Simulation summary

| Compound | Symmetry | System | Functional | Remark | Result |
|---|---|---|---|---|---|
| HfSe2 | R-3m | sheet, 1 layer | HSE12 | - | electron affinity (EA) 4.74 eV |
| Zr₂Ti₂PdAu | No. 119 | - | r2SCAN+SOC | - | V/N 18.6 Å^3/atom |
| Fe₆PdNi₅ | No. 65 | V(Fe)⁰ (next to 4 Fe, 6 Ni and 2 Pd), supercell size: 36 atoms | HSE06 | - | near-Fermi-level density of states (DOS, window half-width ≈ 0.4 eV) 0.348 states/eV per atom; spin polarization P close to the Fermi level -38.10 %; maximum spin magnetic moment on a single atom 3.429 μ_B |
| CaYAuSn (110) surface | No. 216 | film 12.9 angstroms in thickness | mBEEF | - | WF 3.49 eV |
| PbN₃Br | No. 62 | C(N) (site 3 of 3), substitution level 1/24 | TASK | - | net magnetic moment of the simulation cell (spin only) 0.999 μ_B; maximum spin magnetic moment on a single atom 0.431 μ_B |
| ScAu8Ag2 | - | (100) film, about 14 Å thick (on the ordered crystal's own axes) | HSE06 | - | WF 4.24 eV |
| Ba2Sc2O2Te3 | C2/m | - | r2SCAN | - | formation enthalpy -2.45 eV per atom |
| beta-MoSi2 | P6222 | Re substituting for Si, 1 in 18 | r2SCAN | - | substitution energy 3.21 eV |
| AgTl2AsSe4 | P1 | neutral As-on-Tl antisite (next to 1 Ag, 1 As, 6 Se and 2 Tl), 32-atom cell, from the pure elements | r2SCAN | doubtful: it includes the strain energy of another functional's geometry | formation energy E_f 1.41 eV |
| FePt₃Ni₄ | No. 71 | - | r2SCAN+rVV10 | - | near-Fermi-level density of states (DOS, window half-width ≈ 0.2 eV) 0.802 states/eV per atom; spin polarization P close to the Fermi level -72.30 %; maximum spin magnetic moment on a single atom 3.414 μ_B |
| Au₂AgIn₂ | No. 59 | V(Au)⁰ (next to 2 Ag and 6 In), supercell size: 30 atoms | vdW-DF-cx | - | near-Fermi-level density of states (DOS, window half-width ≈ 0.4 eV) 0.343 states/eV per atom |
| Mg₃RhAg₂ | No. 123 | - | r2SCAN | - | unit-cell edge length a 3.185 Å; c 9.982 Å |